Formula; Symmetry; Functional; Formation energy per atom [eV per atom]
YPd5Sb; P4/mmm; hybrid DFT (HSE06); -0.91